First-principles data

We ran r2SCAN ΔSCF on a Ti atom (bonded to 5 N at 2.00 to 2.11 Å; in the electrode's outer plane) in a stack of amorphous Al2O3 capacitor with TiN(001) electrodes (remark: atoms' shifts narrowly missed their lab check; one small model of the interface; the stack has a lower, rebuilt form) and found that its Ti 2p3/2 XPS peak position in binding energy (EF = 0, calibrated to one measured peak) is 455.21 eV and its Ti 2p chemical shift from the mean binding energy in the electrode interior is 0.03 eV.
When the mean line of the regular Ti atoms inside the electrode in a stack of amorphous Ta2O5 capacitor with TiN(001) electrodes is calculated with LAK ΔSCF on r2SCAN geometries (remark: one small model of the interface), the Ti 2p3/2 XPS peak position in binding energy (EF = 0, calibrated to one measured peak) is 454.99 eV.
When a surface Ti atom (bonded to 8 Si, and to Cl and Al of the adsorbate; 0.1 Å above the adsorbate-free surface's top heavy atom) beside intact adsorbed AlCl3 on bare (001) surface of C54-TiSi2 (coverage = 0.64/nm2) is calculated with RPBE ΔSCF on r2SCAN+rVV10 geometries (remark: its lab check passed, but had no case like this; the thin slab distorts; the surface is metastable, as it has a lower form; its calibration, in a metal, may not carry over; at best metastable, as a reacted form is lower; a bond of the surface opens), the BE(Ti 2p3/2) relative to the Fermi edge with single-line experimental calibration is 454.16 eV.
When a Ti atom (in Cl2Ti; bonded to 2 Cl, and to 3 O of the surface) of the adsorbed product of the step O-H* + O-TiCl3* → (O)2TiCl2* + HCl (earlier: TiCl4 binds at O-H and loses Cl as HCl) on hydroxylated α-Al2O3(0001), with 15.3 bridging OH per nm² (coverage 0.73 per nm²) is calculated with r2SCAN ΔSCF on r2SCAN+rVV10 geometries (remark: its lab check passed, but had no case like this; its calibration, in a metal, may not carry over; the product may have lower forms; less sure, as electrons probably drifted into a level that the hole pulls down; less sure for a transition metal in a compound), the Ti 2p3/2 binding energy (referenced to the vacuum level of the adsorbate-free surface, calibrated to one measured line) is 461.51 eV.
When a surface Ti atom (bonded to 5 N, and to Cl of the adsorbate; 0.1 Å below the adsorbate-free surface's top heavy atom) beside intact adsorbed SiMe3Cl on bare TiN(100) (coverage 0.86 per nm²) is calculated with PBEsol ΔSCF on r2SCAN+rVV10 geometries (remark: its lab check passed, but had no case like this; its calibration, in a metal, may not carry over; at best metastable, as a reacted form is lower), the BE(Ti 2p3/2) relative to the Fermi edge with single-line experimental calibration is 454.83 eV.
When a Ti atom (bonded to 3 O and 5 C) of gaseous trimethoxo(pentamethylcyclopentadienyl)titanium (Ti(C5Me5)(OMe)3) (molecule in vacuo) is calculated with r2SCAN ΔSCF on r2SCAN+rVV10 geometries (remark: its calibration, in a metal, may not carry over; less sure for a transition metal in a compound), the vacuum-referenced Ti 2p3/2 core-level binding energy calibrated against one experimental peak is 461.47 eV.
We ran HSE06 ΔSCF on r2SCAN+rVV10 geometries on a surface Ti atom (bonded to 5 O, and to Cl of the adsorbate; 1.4 Å below the adsorbate-free surface's top heavy atom; one of 3 alike) beside the adsorbed product of the step HfCl4 → HfCl3* + Cl* on clean rutile TiO2(110) surface (coverage = 0.87/nm2) (remark: its lab check passed, but had no case like this; its calibration, in a metal, may not carry over; the product may have lower forms; less sure, as electrons probably drifted into a level that the hole pulls down; less sure for a transition metal in a compound) and found that its Ti 2p3/2 binding energy (referenced to the vacuum level of the adsorbate-free surface, calibrated to one measured line) is 464.24 eV.
We ran PBEsol ΔSCF on r2SCAN geometries on a Ti atom (bonded to 1 O at 1.80 Å and 5 N at 2.09 to 2.24 Å; bonded to the added O; in the electrode's outer plane) at interstitial O (1.8 Å into the amorphous HfO2 from the electrode's outer plane) in a stack of metal-insulator-metal stack (amorphous HfO2, TiN(001) electrodes, O excess of 5.2 atoms/nm²) (remark: atoms' shifts narrowly missed their lab check; one small model of the interface; the stack has a lower, rebuilt form; includes a wider rearrangement of the stack; atoms move off their sites) and found that its Ti 2p3/2 XPS peak position in binding energy (EF = 0, calibrated to one measured peak) is 456.28 eV, its Ti 2p XPS chemical shift from the mean line of the electrode interior in the defect-free stack is 0.78 eV, its Ti 2p core-level shift in the initial-state approximation, relative to the average for atoms inside the electrode in the absence of the defect is 0.43 eV and its contribution of final-state effects to the titanium 2p XPS shift from the mean peak position inside the electrode of the defect-free system is 0.35 eV.
When a Ti atom (bonded to 1 O at 1.76 Å and 5 N at 2.04 to 2.31 Å; bonded to the added O; in the electrode's outer plane) at interstitial O (1.8 Å into the monoclinic ZrO2(010) from the electrode's outer plane) in a stack of monoclinic ZrO2(010) between TiN(001) electrodes with 5.5 more O per nm² is calculated with PBEsol ΔSCF on r2SCAN geometries (remark: atoms' shifts narrowly missed their lab check; one small model of the interface; includes a wider rearrangement of the stack), the Ti 2p3/2 XPS peak position in binding energy (EF = 0, calibrated to one measured peak) is 456.17 eV, the Ti 2p XPS chemical shift from the mean line of the electrode interior in the defect-free stack is 0.68 eV, the Ti 2p core-level shift in the initial-state approximation, relative to the average for atoms inside the electrode in the absence of the defect is 0.11 eV and the contribution of final-state effects to the titanium 2p XPS shift from the mean peak position inside the electrode of the defect-free system is 0.57 eV.
When a Ti atom (bonded to 6 N at 1.88 to 2.41 Å; bonded to the added N; 0.3 Å outside the electrode's outer plane against the amorphous HfO2) at interstitial N (2.1 Å into the amorphous HfO2 from the electrode's outer plane) in a stack of pair of (001) TiN electrodes separated by amorphous HfO2 and amorphous SiO2 (stack enriched in O by 1.7 atoms/nm²) is calculated with PBEsol ΔSCF on r2SCAN geometries (remark: atoms' shifts narrowly missed their lab check; one small model of the interface; includes a wider rearrangement of the stack), the Ti 2p3/2 XPS peak position in binding energy (EF = 0, calibrated to one measured peak) is 456.13 eV, the Ti 2p XPS chemical shift from the mean line of the electrode interior in the defect-free stack is 0.55 eV, the Ti 2p core-level shift in the initial-state approximation, relative to the average for atoms inside the electrode in the absence of the defect is 0.26 eV and the contribution of final-state effects to the titanium 2p XPS shift from the mean peak position inside the electrode of the defect-free system is 0.29 eV.
When a Ti atom (bonded to 2 C at 2.04 to 2.08 Å and 4 Al at 2.79 to 3.10 Å; 4.1 Å into the electrode from the electrode's outer plane) in a stack of amorphous HfO2 capacitor with Ti3AlC(001) electrodes is calculated with PBEsol ΔSCF on r2SCAN geometries (remark: atoms' shifts narrowly missed their lab check; one small model of the interface; the stack's own moments are left out), the Ti 2p3/2 XPS peak position in binding energy (EF = 0, calibrated to one measured peak) is 454.65 eV, the Ti 2p chemical shift from the mean binding energy in the electrode interior is 0.03 eV, the initial-state contribution to the Ti 2p core-level shift relative to the mean line inside the electrode is 0.03 eV and the Ti 2p BE shift due to final-state effects, relative to the mean BE inside the electrode is 0.00 eV.
When a Ti atom (in I2Ti; bonded to 2 I, and to 4 Ir of the surface) of reacted TiI4 (split into I2Ti (on Ir) and 2 × I (on Ir)) on adsorbate-free Ir(111) (coverage = 0.98/nm2) is calculated with r2SCAN ΔSCF on r2SCAN+rVV10 geometries (remark: its lab check passed, but had no case like this; its calibration, in a metal, may not carry over; other products may be lower; less sure for a transition metal in a compound), the BE(Ti 2p3/2) relative to the Fermi edge with single-line experimental calibration is 454.42 eV.
When a Ti atom (bonded to 4 Br, and to O of the surface) of intact adsorbed TiBr4 on α-cristobalite SiO2(101) with 4.9 single silanols per nm² (coverage 0.61 per nm²) is calculated with r2SCAN ΔSCF on r2SCAN+rVV10 geometries (remark: its lab check passed, but had no case like this; its calibration, in a metal, may not carry over; less sure for a transition metal in a compound), the Ti 2p3/2 binding energy (referenced to the vacuum level of the adsorbate-free surface, calibrated to one measured line) is 463.54 eV.
We ran PBEsol ΔSCF on r2SCAN+rVV10 geometries on a Ti atom (in Cl3Ti; bonded to 3 Cl, and to 3 Mo of the surface) of the adsorbed product of the step TiCl4 → TiCl3* + Cl* on bare Mo(110) (coverage 0.89 per nm²) (remark: its lab check passed, but had no case like this; its calibration, in a metal, may not carry over; the product may have lower forms; less sure for a transition metal in a compound) and found that its BE(Ti 2p3/2) relative to the Fermi edge with single-line experimental calibration is 454.11 eV.
We ran r2SCAN ΔSCF on r2SCAN+rVV10 geometries on a Ti atom (bonded to 4 Cl, and to 2 O of the surface) of intact adsorbed TiCl4 on bare amorphous InGaZnO4 (coverage 0.86 per nm²) (remark: its lab check passed, but had no case like this; one small patch, and a learned potential made the glass; its calibration, in a metal, may not carry over; less sure, as electrons probably drifted into a level that the hole pulls down; less sure for a transition metal in a compound) and found that its Ti 2p3/2 binding energy (referenced to the vacuum level of the adsorbate-free surface, calibrated to one measured line) is 464.09 eV.
When a Ti atom (in C6H23HfN6Ti; bonded to 5 N) of the adsorbed product of the step Hf-N-H* + Ti(NMe2)4 → Hf-N-Ti(NMe2)3* + HNMe2 (earlier: HfCl4 binds at N-H and loses Cl as HCl, then NH3 replaces the grafted group's Cl with NH2, releasing HCl (three times)) on β-Si3N4(0001) termination carrying 6.0 NH2 + 6.0 NH per nm² (coverage = 0.67/nm2) is calculated with HSE06 ΔSCF on r2SCAN+rVV10 geometries (remark: its lab check passed, but had no case like this; its calibration, in a metal, may not carry over; the product may have lower forms; less sure for a transition metal in a compound), the Ti 2p3/2 binding energy (referenced to the vacuum level of the adsorbate-free surface, calibrated to one measured line) is 459.05 eV.
We ran PBEsol ΔSCF on r2SCAN geometries on a Ti atom (bonded to 5 N at 2.01 to 2.15 Å; 3.0 Å from the defect's centre; in the electrode's outer plane) at C on O's site (2.7 Å into the amorphous SiO2 from the electrode's outer plane) in a stack of metal-insulator-metal stack (amorphous SiO2, TiN(001) electrodes, O excess of 1.7 atoms/nm²) (remark: atoms' shifts narrowly missed their lab check; one small model of the interface; atoms move off their sites) and found that its Ti 2p3/2 XPS peak position in binding energy (EF = 0, calibrated to one measured peak) is 455.61 eV, its Ti 2p XPS chemical shift from the mean line of the electrode interior in the defect-free stack is 0.07 eV, its Ti 2p core-level shift in the initial-state approximation, relative to the average for atoms inside the electrode in the absence of the defect is 0.11 eV and its contribution of final-state effects to the titanium 2p XPS shift from the mean peak position inside the electrode of the defect-free system is -0.04 eV.
When a Ti atom (in Cl3Ti; bonded to 3 Cl, and to 2 O and Ru of the surface) of reacted TiCl4 (split into Cl3Ti (on O and Ru) and Cl (on Ru)) on Ru(0001) slab with an ordered (2×2) overlayer of O adatoms in threefold hcp positions (¼ monolayer) (coverage = 0.99/nm2) is calculated with RPBE ΔSCF on r2SCAN+rVV10 geometries (remark: its lab check passed, but had no case like this; its calibration, in a metal, may not carry over; other products may be lower; less sure for a transition metal in a compound), the BE(Ti 2p3/2) relative to the Fermi edge with single-line experimental calibration is 455.46 eV.
When a Ti atom (in Cl3Ti; bonded to 3 Cl, and to Ru and 2 Al of the surface) of reacted TiCl4 (split into Cl3Ti (on Al and Ru) and Cl (on Al and Ru)) on bare RuAl(110) (coverage 1.00 per nm²) is calculated with PBEsol ΔSCF on r2SCAN+rVV10 geometries (remark: its lab check passed, but had no case like this; its calibration, in a metal, may not carry over; other products may be lower; less sure for a transition metal in a compound), the BE(Ti 2p3/2) relative to the Fermi edge with single-line experimental calibration is 454.60 eV.